First-principles data

| compound | method | remark | bond dissociation energy at 0 K [eV] |
|---|---|---|---|
| gas-phase dissociation GeMe3(NEt2) → GeMe3 + NEt2 | r2SCAN-D4//ωB97X-D3(BJ) | not checked against measurements | 2.87 |
| gas-phase dissociation PHMe2 → PMe2 + H | ωB97M-V//ωB97X-D3(BJ) | not checked against measurements | 3.39 |